DFT results

r2SCAN+rVV10 run on Hg4Te3S [P-4m2] finished: volume-normalized absorption cross section of a small nanosphere in water (400–700 nm) = 12 μm²/μm³, volume-normalized absorption cross section of a small nanosphere in water (700–1350 nm) = 2.7 μm²/μm³
r2SCAN meta-GGA run on Dy7Ir2Te2 [Imm2] finished: volume-normalized absorption cross section of a small nanosphere in water (400–700 nm) = 18 μm²/μm³, volume-normalized absorption cross section of a small nanosphere in water (700–1350 nm) = 6.4 μm²/μm³
r2SCAN meta-GGA run on Pd6Zn2P [P-62m] finished: volume-normalized absorption cross section of a small nanosphere in water (400–700 nm) = 22 μm²/μm³, volume-normalized absorption cross section of a small nanosphere in water (700–1350 nm) = 6.0 μm²/μm³
r2SCAN meta-GGA run on tetragonal Ti5NiIr4 [P4/mmm] finished: volume-normalized absorption cross section of a small nanosphere in water (400–700 nm) = 8.6 μm²/μm³, volume-normalized absorption cross section of a small nanosphere in water (700–1350 nm) = 5.7 μm²/μm³
r2SCAN meta-GGA run on BaRuSn3 [I4mm] finished: volume-normalized absorption cross section of a small nanosphere in water (400–700 nm) = 18 μm²/μm³, volume-normalized absorption cross section of a small nanosphere in water (700–1350 nm) = 5.5 μm²/μm³
r2SCAN meta-GGA run on YCo3 [R-3m] finished: volume-normalized absorption cross section of a small nanosphere in water (400–700 nm) = 14 μm²/μm³, volume-normalized absorption cross section of a small nanosphere in water (700–1350 nm) = 4.4 μm²/μm³
r2SCAN meta-GGA run on LaZn4 [I4/mmm] finished: volume-normalized absorption cross section of a small nanosphere in water (400–700 nm) = 23 μm²/μm³, volume-normalized absorption cross section of a small nanosphere in water (700–1350 nm) = 5.1 μm²/μm³
r2SCAN+rVV10 run on monoclinic NiAuBi4 [C2/c] finished: volume-normalized absorption cross section of a small nanosphere in water (400–700 nm) = 10 μm²/μm³, volume-normalized absorption cross section of a small nanosphere in water (700–1350 nm) = 3.5 μm²/μm³
r2SCAN meta-GGA run on cubic V6MnGa [Pm-3] finished: volume-normalized absorption cross section of a small nanosphere in water (400–700 nm) = 12 μm²/μm³, volume-normalized absorption cross section of a small nanosphere in water (700–1350 nm) = 2.9 μm²/μm³
r2SCAN meta-GGA run on Zr5CuBi3 [P63/mcm] finished: volume-normalized absorption cross section of a small nanosphere in water (400–700 nm) = 14 μm²/μm³, volume-normalized absorption cross section of a small nanosphere in water (700–1350 nm) = 5.4 μm²/μm³
r2SCAN meta-GGA run on tetragonal Sr2RhZn3Ge4 [P-4m2] finished: volume-normalized absorption cross section of a small nanosphere in water (400–700 nm) = 20 μm²/μm³, volume-normalized absorption cross section of a small nanosphere in water (700–1350 nm) = 5.8 μm²/μm³
r2SCAN meta-GGA run on orthorhombic Y3Sc2Cu3 [Immm] finished: volume-normalized absorption cross section of a small nanosphere in water (400–700 nm) = 26 μm²/μm³, volume-normalized absorption cross section of a small nanosphere in water (700–1350 nm) = 6.8 μm²/μm³
r2SCAN+rVV10 run on trigonal Bi2SbTe3 [P-3m1] finished: volume-normalized absorption cross section of a small nanosphere in water (400–700 nm) = 7.0 μm²/μm³, volume-normalized absorption cross section of a small nanosphere in water (700–1350 nm) = 1.7 μm²/μm³
r2SCAN meta-GGA run on orthorhombic Pd8AuSi2 [Immm] finished: volume-normalized absorption cross section of a small nanosphere in water (400–700 nm) = 19 μm²/μm³, volume-normalized absorption cross section of a small nanosphere in water (700–1350 nm) = 4.3 μm²/μm³
r2SCAN+rVV10 run on trigonal InTiTe2 [P-3m1] finished: volume-normalized absorption cross section of a small nanosphere in water (400–700 nm) = 10 μm²/μm³, volume-normalized absorption cross section of a small nanosphere in water (700–1350 nm) = 6.8 μm²/μm³
r2SCAN meta-GGA run on tetragonal Sc4Au2O [I4/mmm] finished: volume-normalized absorption cross section of a small nanosphere in water (400–700 nm) = 19 μm²/μm³, volume-normalized absorption cross section of a small nanosphere in water (700–1350 nm) = 6.9 μm²/μm³
r2SCAN meta-GGA run on orthorhombic CaGa2Al4 [Cmmm] finished: volume-normalized absorption cross section of a small nanosphere in water (400–700 nm) = 8.3 μm²/μm³, volume-normalized absorption cross section of a small nanosphere in water (700–1350 nm) = 3.5 μm²/μm³
r2SCAN meta-GGA run on FeIr4Ga3 [P4/mmm] finished: volume-normalized absorption cross section of a small nanosphere in water (400–700 nm) = 11 μm²/μm³, volume-normalized absorption cross section of a small nanosphere in water (700–1350 nm) = 4.9 μm²/μm³
r2SCAN meta-GGA run on tetragonal CaNiSi3 [I4mm] finished: volume-normalized absorption cross section of a small nanosphere in water (400–700 nm) = 12 μm²/μm³, volume-normalized absorption cross section of a small nanosphere in water (700–1350 nm) = 5.4 μm²/μm³
r2SCAN meta-GGA run on rhombohedral Mg4Pd2Cu [R-3m] finished: volume-normalized absorption cross section of a small nanosphere in water (400–700 nm) = 27 μm²/μm³, volume-normalized absorption cross section of a small nanosphere in water (700–1350 nm) = 2.2 μm²/μm³
r2SCAN meta-GGA run on LaRhIrGa2 [P4/nmm] finished: volume-normalized absorption cross section of a small nanosphere in water (400–700 nm) = 14 μm²/μm³, volume-normalized absorption cross section of a small nanosphere in water (700–1350 nm) = 5.1 μm²/μm³
r2SCAN meta-GGA run on CrIr2Zn2 [I4/mmm] finished: volume-normalized absorption cross section of a small nanosphere in water (400–700 nm) = 8.1 μm²/μm³, volume-normalized absorption cross section of a small nanosphere in water (700–1350 nm) = 2.4 μm²/μm³
r2SCAN meta-GGA run on tetragonal CaZnGa3 [I4mm] finished: volume-normalized absorption cross section of a small nanosphere in water (400–700 nm) = 9.9 μm²/μm³, volume-normalized absorption cross section of a small nanosphere in water (700–1350 nm) = 4.5 μm²/μm³
r2SCAN meta-GGA run on rhombohedral Sc4Ir2Si [R-3m] finished: volume-normalized absorption cross section of a small nanosphere in water (400–700 nm) = 14 μm²/μm³, volume-normalized absorption cross section of a small nanosphere in water (700–1350 nm) = 4.5 μm²/μm³
r2SCAN meta-GGA run on orthorhombic SrPt5Al2 [Immm] finished: volume-normalized absorption cross section of a small nanosphere in water (400–700 nm) = 13 μm²/μm³, volume-normalized absorption cross section of a small nanosphere in water (700–1350 nm) = 5.5 μm²/μm³
r2SCAN meta-GGA run on orthorhombic La2InN [Cmcm] finished: volume-normalized absorption cross section of a small nanosphere in water (400–700 nm) = 21 μm²/μm³, volume-normalized absorption cross section of a small nanosphere in water (700–1350 nm) = 5.5 μm²/μm³
r2SCAN+rVV10 run on LaIrIn2Te [P4/mmm] finished: volume-normalized absorption cross section of a small nanosphere in water (400–700 nm) = 7.5 μm²/μm³, volume-normalized absorption cross section of a small nanosphere in water (700–1350 nm) = 2.5 μm²/μm³
r2SCAN meta-GGA run on LaAu4GaAl8 [I4/mmm] finished: volume-normalized absorption cross section of a small nanosphere in water (400–700 nm) = 16 μm²/μm³, volume-normalized absorption cross section of a small nanosphere in water (700–1350 nm) = 7.9 μm²/μm³
r2SCAN+rVV10 run on tetragonal Hg4TeSe2S [I-42m] finished: volume-normalized absorption cross section of a small nanosphere in water (400–700 nm) = 12 μm²/μm³, volume-normalized absorption cross section of a small nanosphere in water (700–1350 nm) = 3.0 μm²/μm³
r2SCAN meta-GGA run on rhombohedral LaCuGaAl [R3m] finished: volume-normalized absorption cross section of a small nanosphere in water (400–700 nm) = 16 μm²/μm³, volume-normalized absorption cross section of a small nanosphere in water (700–1350 nm) = 8.0 μm²/μm³
r2SCAN meta-GGA run on Cs2BaOs3O12 [R-3m] finished: volume-normalized absorption cross section of a small nanosphere in water (400–700 nm) = 4.3 μm²/μm³, volume-normalized absorption cross section of a small nanosphere in water (700–1350 nm) = 9.7 μm²/μm³
r2SCAN meta-GGA run on orthorhombic ZrZn5 [Cmmm] finished: volume-normalized absorption cross section of a small nanosphere in water (400–700 nm) = 14 μm²/μm³, volume-normalized absorption cross section of a small nanosphere in water (700–1350 nm) = 6.0 μm²/μm³